Computed values

Fe at the Ti position in rutile TiO2 (charge -2, spin 2, about D2h symmetry, nucleus: Fe with 6 O at 2.04 to 2.10 Å, part of the defect and with the most spin) was studied in r2SCAN on HSE06 geometries, where its spin density integrated over the atom's Voronoi cell equals 3.700 electrons.
Within r2SCAN+rVV10, a free-standing (110) slab of polar orthorhombic (Pca21) ZrO2 with 8 cation layers (polar axis c, with 3 H2O taken up on each face per 37 Å² cell) (remark: not checked against measurements) is found to have a mean bond length of surface oxygen with 3 cation neighbours of 2.10 Å, a mean Bader charge q_B of μ_3-O at the surface of -1.32 e, a mean cation–OH bond distance for 1-fold coordinated OH at the surface of 2.11 Å, an average net charge from Bader analysis of surface OH coordinated to 1 metal center of -0.69 e, a mean metal–ligand bond length of surface OH species attached to 2 metal centres of 2.18 Å and a mean Bader charge of surface μ_2-OH of -0.70 e.
Within LAK on r2SCAN geometries, an In atom (with a share of the trapped electrons; neighbours O at 2.17, 2.17, 2.18 and 2.35 Å; nearest metal Zn at 2.91 Å; 5.68 Å from the defect) at interstitial H (charge -1; as a hydroxyl; nearest metals Ga at 2.3 Å, Zn at 2.4 Å, Zn at 2.7 Å, Zn at 2.8 Å and In at 3.0 Å) in a-InGaZnO (In:Ga:Zn = 1:3:6) (remark: such values missed their lab check, which had only other elements; a learned potential made the glass; metals trap two of the electrons, and in HSE06 such forms are almost never as stable as charge +1; the sign means little, as η is near 1) is found to have a ¹¹⁵In quadrupolar coupling constant C_Q of -187 MHz and an asymmetry η_Q of the quadrupole coupling tensor of 0.93.
the gas-phase dissociation PO(OH) → P(OH) + O was studied in PBE0-D3(BJ)//ωB97X-D3(BJ) (remark: not checked against measurements), where its dissociation energy at 0 K equals 6.84 eV.
gaseous MoMe2 (name: dimethylmolybdenum) was studied in PBE0-D3(BJ)//ωB97X-D3(BJ) (remark: not checked against measurements; a ground state's spin is unsure), where its EA_adiab equals 0.47 eV and its negative-ion vertical detachment energy equals 2.04 eV.
Ba on Sn's site in rutile SnO2 (P42/mnm) was studied in G0W0 from r2SCAN + r2SCAN relaxation energies (remark: the host's gap may be too narrow; the carriers probably lie mostly on the host's atoms; not converged with the cell's size; not checked against measurements), where its (-1/-2) double acceptor level above the valence band equals 1.69 eV.
Within DFT (r2SCAN), an O atom (bonded to 1 In and 2 Ga; to 1 In, 2 Ga and 1 Zn without the defect; 2.63 Å from the defect) at interstitial H (charge -1; as H on metal; nearest metals Zn at 1.6 Å, In at 1.8 Å, In at 3.4 Å, In at 3.4 Å and Zn at 3.4 Å) in amorphous InGaZnO4 (cooled at 3 K/ps) (remark: not checked against measurements; a learned potential made the glass; usually not the lowest form at this charge; includes a lasting rearrangement of the glass; without the cell's charged background, about 0.2 eV higher per unit of positive charge; with the core hole its sign may differ) is found to have an O 1s BE shift (initial state only) vs. mean O BE of the defect-free film of 0.00 eV and an initial-state contribution to the O 1s binding energy shift, referenced to the same atom with no defect present of -0.35 eV.
Within r2SCAN-D4//ωB97X-D3(BJ), the gas-phase dissociative electron attachment e⁻ + GeH2(SMe2) → GeH(SMe2) + H⁻ (remark: not checked against measurements) is found to have a 0 K thermochemical limit for the reaction of 2.20 eV.